DFT results

With binary-encounter-Bethe (BEB) theory on Hartree-Fock orbitals with an ωB97M-V threshold, we obtain for gaseous RhBr3 (name: rhodium tribromide) (remark: not checked against measurements; Hartree-Fock's electronic state may differ from DFT's; a ground state's spin is unsure) a total electron-impact ionization cross section at 10 eV of 0.177 Å², a total electron-impact ionization cross section at 12 eV of 1.28 Å², a total electron-impact ionization cross section at 15 eV of 3.87 Å², a total electron-impact ionization cross section at 20 eV of 8.01 Å², a total electron-impact ionization cross section at 30 eV of 12.9 Å² and a total electron-impact ionization cross section at 50 eV of 16.5 Å².
Calculations on gaseous SnH2F (name: fluorodihydridotin) with binary-encounter-Bethe (BEB) theory on Hartree-Fock orbitals with an ωB97M-V threshold (remark: not checked against measurements) yield a total electron-impact ionization cross section at 10 eV of 0.125 Å², a total electron-impact ionization cross section at 12 eV of 0.381 Å², a total electron-impact ionization cross section at 15 eV of 0.948 Å², a total electron-impact ionization cross section at 20 eV of 2.14 Å², a total electron-impact ionization cross section at 30 eV of 3.87 Å² and a total electron-impact ionization cross section at 50 eV of 5.11 Å².
With binary-encounter-Bethe (BEB) theory on Hartree-Fock orbitals with an ωB97M-V threshold, we obtain for gaseous Si(nPr)Cl2 (name: dichloro(propyl)silicon) (remark: not checked against measurements) a total electron-impact ionization cross section at 10 eV of 0.266 Å², a total electron-impact ionization cross section at 12 eV of 0.528 Å², a total electron-impact ionization cross section at 15 eV of 1.97 Å², a total electron-impact ionization cross section at 20 eV of 5.93 Å², a total electron-impact ionization cross section at 30 eV of 11.5 Å² and a total electron-impact ionization cross section at 50 eV of 16.1 Å².
With binary-encounter-Bethe (BEB) theory on Hartree-Fock orbitals with an ωB97M-V threshold, we obtain for gaseous RuCl(CO) (name: carbonylchlororuthenium) (remark: not checked against measurements; Hartree-Fock's electronic state may differ from DFT's; a ground state's spin is unsure) a total electron-impact ionization cross section at 10 eV of 0.0761 Å², a total electron-impact ionization cross section at 12 eV of 0.606 Å², a total electron-impact ionization cross section at 15 eV of 1.95 Å², a total electron-impact ionization cross section at 20 eV of 4.19 Å², a total electron-impact ionization cross section at 30 eV of 7.44 Å² and a total electron-impact ionization cross section at 50 eV of 10.2 Å².
Calculations on gaseous HfF2 (name: hafnium difluoride) with binary-encounter-Bethe (BEB) theory on Hartree-Fock orbitals with an ωB97M-V threshold (remark: not checked against measurements; Hartree-Fock's electronic state may differ from DFT's; the spin-orbit correction may lower a closed shell slightly too much) yield a total electron-impact ionization cross section at 10 eV of 0.647 Å², a total electron-impact ionization cross section at 12 eV of 1.25 Å², a total electron-impact ionization cross section at 15 eV of 1.93 Å², a total electron-impact ionization cross section at 20 eV of 2.90 Å², a total electron-impact ionization cross section at 30 eV of 4.50 Å² and a total electron-impact ionization cross section at 50 eV of 5.73 Å².
With binary-encounter-Bethe (BEB) theory on Hartree-Fock orbitals with an ωB97M-V threshold, we obtain for gaseous SnH2I2 (name: dihydridodiiodotin) (remark: not checked against measurements) a total electron-impact ionization cross section at 10 eV of 0.114 Å², a total electron-impact ionization cross section at 12 eV of 1.44 Å², a total electron-impact ionization cross section at 15 eV of 4.40 Å², a total electron-impact ionization cross section at 20 eV of 8.39 Å², a total electron-impact ionization cross section at 30 eV of 12.7 Å² and a total electron-impact ionization cross section at 50 eV of 15.0 Å².
Calculations on gaseous SnH3Et (name: ethyltrihydridotin) with binary-encounter-Bethe (BEB) theory on Hartree-Fock orbitals with an ωB97M-V threshold (remark: not checked against measurements) yield a total electron-impact ionization cross section at 10 eV of 0.00606 Å², a total electron-impact ionization cross section at 12 eV of 0.345 Å², a total electron-impact ionization cross section at 15 eV of 1.71 Å², a total electron-impact ionization cross section at 20 eV of 4.36 Å², a total electron-impact ionization cross section at 30 eV of 7.95 Å² and a total electron-impact ionization cross section at 50 eV of 10.4 Å².
Calculations on gaseous MoOCl (name: chlorooxomolybdenum) with binary-encounter-Bethe (BEB) theory on Hartree-Fock orbitals with an ωB97M-V threshold (remark: not checked against measurements; Hartree-Fock's electronic state may differ from DFT's) yield a total electron-impact ionization cross section at 10 eV of 0.154 Å², a total electron-impact ionization cross section at 12 eV of 0.377 Å², a total electron-impact ionization cross section at 15 eV of 1.30 Å², a total electron-impact ionization cross section at 20 eV of 3.32 Å², a total electron-impact ionization cross section at 30 eV of 5.99 Å² and a total electron-impact ionization cross section at 50 eV of 8.14 Å².
With binary-encounter-Bethe (BEB) theory on Hartree-Fock orbitals with an ωB97M-V threshold, we obtain for gaseous As(OEt) (name: ethoxoarsenic) (remark: not checked against measurements) a total electron-impact ionization cross section at 10 eV of 0.331 Å², a total electron-impact ionization cross section at 12 eV of 0.800 Å², a total electron-impact ionization cross section at 15 eV of 1.80 Å², a total electron-impact ionization cross section at 20 eV of 3.99 Å², a total electron-impact ionization cross section at 30 eV of 7.25 Å² and a total electron-impact ionization cross section at 50 eV of 9.91 Å².
Calculations on gaseous W(SiMe3)F5 (name: pentafluoro(trimethylsilyl)tungsten) with binary-encounter-Bethe (BEB) theory on Hartree-Fock orbitals with an ωB97M-V threshold (remark: not checked against measurements; Hartree-Fock's electronic state may differ from DFT's) yield a total electron-impact ionization cross section at 10 eV of 0.0252 Å², a total electron-impact ionization cross section at 12 eV of 0.256 Å², a total electron-impact ionization cross section at 15 eV of 0.947 Å², a total electron-impact ionization cross section at 20 eV of 3.80 Å², a total electron-impact ionization cross section at 30 eV of 10.0 Å² and a total electron-impact ionization cross section at 50 eV of 16.1 Å².
Calculations on gaseous PH2(NMe2) (name: (dimethylamino)phosphine) with binary-encounter-Bethe (BEB) theory on Hartree-Fock orbitals with an ωB97M-V threshold (remark: not checked against measurements) yield a total electron-impact ionization cross section at 10 eV of 0.259 Å², a total electron-impact ionization cross section at 12 eV of 0.915 Å², a total electron-impact ionization cross section at 15 eV of 1.98 Å², a total electron-impact ionization cross section at 20 eV of 4.51 Å², a total electron-impact ionization cross section at 30 eV of 8.31 Å² and a total electron-impact ionization cross section at 50 eV of 11.4 Å².
With binary-encounter-Bethe (BEB) theory on Hartree-Fock orbitals with an ωB97M-V threshold, we obtain for gaseous TiHCl (name: chlorohydridotitanium) (remark: not checked against measurements; Hartree-Fock's electronic state may differ from DFT's) a total electron-impact ionization cross section at 10 eV of 0.167 Å², a total electron-impact ionization cross section at 12 eV of 0.490 Å², a total electron-impact ionization cross section at 15 eV of 1.79 Å², a total electron-impact ionization cross section at 20 eV of 3.72 Å², a total electron-impact ionization cross section at 30 eV of 5.89 Å² and a total electron-impact ionization cross section at 50 eV of 7.39 Å².
With binary-encounter-Bethe (BEB) theory on Hartree-Fock orbitals with an ωB97M-V threshold, we obtain for gaseous GeH2(CO) (name: carbonyldihydridogermanium) (remark: not checked against measurements) a total electron-impact ionization cross section at 10 eV of 0.256 Å², a total electron-impact ionization cross section at 12 eV of 0.794 Å², a total electron-impact ionization cross section at 15 eV of 1.81 Å², a total electron-impact ionization cross section at 20 eV of 3.33 Å², a total electron-impact ionization cross section at 30 eV of 5.45 Å² and a total electron-impact ionization cross section at 50 eV of 6.90 Å².
With binary-encounter-Bethe (BEB) theory on Hartree-Fock orbitals with an ωB97M-V threshold, we obtain for gaseous SnCl3(NHtBu) (name: (tert-butylamido)trichlorotin) (remark: not checked against measurements) a total electron-impact ionization cross section at 10 eV of 0.0819 Å², a total electron-impact ionization cross section at 12 eV of 0.352 Å², a total electron-impact ionization cross section at 15 eV of 2.17 Å², a total electron-impact ionization cross section at 20 eV of 7.74 Å², a total electron-impact ionization cross section at 30 eV of 15.8 Å² and a total electron-impact ionization cross section at 50 eV of 22.7 Å².
Calculations on gaseous HfF2Cl (name: chlorodifluorohafnium) with binary-encounter-Bethe (BEB) theory on Hartree-Fock orbitals with an ωB97M-V threshold (remark: not checked against measurements; Hartree-Fock's electronic state may differ from DFT's) yield a total electron-impact ionization cross section at 10 eV of 0.219 Å², a total electron-impact ionization cross section at 12 eV of 0.453 Å², a total electron-impact ionization cross section at 15 eV of 1.09 Å², a total electron-impact ionization cross section at 20 eV of 2.70 Å², a total electron-impact ionization cross section at 30 eV of 5.32 Å² and a total electron-impact ionization cross section at 50 eV of 7.61 Å².
With binary-encounter-Bethe (BEB) theory on Hartree-Fock orbitals with an ωB97M-V threshold, we obtain for gaseous Hf(vinyl)4 (name: tetravinylhafnium) (remark: not checked against measurements; Hartree-Fock's electronic state may differ from DFT's) a total electron-impact ionization cross section at 10 eV of 0.197 Å², a total electron-impact ionization cross section at 12 eV of 1.70 Å², a total electron-impact ionization cross section at 15 eV of 4.69 Å², a total electron-impact ionization cross section at 20 eV of 9.82 Å², a total electron-impact ionization cross section at 30 eV of 17.2 Å² and a total electron-impact ionization cross section at 50 eV of 23.0 Å².